amorphous phase of Ir₆₀Ta₁₅N₂₅, melt-quenched
functional: GGA-PBEsol
remark: its elements have begun to separate, so it may depend on the cell's size; a learned potential made the glass
typical distance from each Ta atom to its closest Ta neighbor: 3.22 Å
characteristic distance from Ta to its nearest N neighbour: 2.02 Å
characteristic distance from Ta to its nearest Ir neighbour: 2.67 Å
typical distance from each N atom to its closest N neighbor: 2.65 Å
characteristic distance from N to its nearest Ir neighbour: 2.01 Å
typical distance from each Ir atom to its closest Ir neighbor: 2.58 Å

amorphous phase of Ta₂₄Ti₃₆N₄₀, melt-quenched
functional: GGA-PBEsol
remark: a learned potential made the glass
typical distance from each Ta atom to its closest Ta neighbor: 2.82 Å
characteristic distance from Ta to its nearest Ti neighbour: 2.78 Å
characteristic distance from Ta to its nearest N neighbour: 2.08 Å
typical distance from each Ti atom to its closest Ti neighbor: 2.75 Å
characteristic distance from Ti to its nearest N neighbour: 2.01 Å
typical distance from each N atom to its closest N neighbor: 2.72 Å